rev-vdW-DF2 run on CuMnS₆Sn₂ (Pm, no. 6) finished: mean distance from Cu to its 4 nearest neighbours = 2.357 Å, mean distance from Mn to its 4 nearest neighbours = 2.398 Å
DFT-r2SCAN run on CoFe₂Pt₃ (Cmmm, no. 65), (0 1 0) surface plane, slab thickness = 17.0 Å finished: mean distance to the nearest neighbour = 2.649 Å, distance between the film's outermost nuclei = 15.35 Å, shortest distance between two atoms = 2.615 Å
DFT-r2SCAN run on Ga₄MnRh₂ (P4/mmm, no. 123) finished: density of states within about 0.4 eV of the Fermi level = 0.378 states/eV per atom, largest spin moment on one atom = 3.516 μB
DFT-r2SCAN run on ErPtSb (F-43m) finished: density of states within about 0.2 eV of the Fermi level = 2.259 states/eV per atom, mean Fermi velocity = 0.302 10⁵ m/s, spin polarisation near the Fermi level = -97.59 %, largest spin moment on one atom = 2.874 μB